First-principles data

According to DFT-LDA, tetragonal La2Au3GaAl4 in P-4m2 has a DOS near E_F (about ±0.4 eV) of 0.440 states/eV per atom.
At the HSE06+D3(BJ) level, Hf2Sn3S4Se6 in P3m1 shows a theoretical largest E_g near the Fermi energy of 1.123 eV and a theoretical occupied-unoccupied gap of 1.123 eV.
At the DFT (PBEsol) level, tetragonal Hf2Ti2BiSb (100) in I4mm (4.0 Å film) shows a DOS near E_F (about ±0.2 eV) of 1.304 states/eV per atom.
According to DFT (PBEsol), a substitutional tantalum impurity at the scandium site (Ta_Sc) (next to 2 C and 1 N) in monoclinic Sc4CNSe2 in P2/m (1 in 16) has a ΔE_sub of 1.3 eV.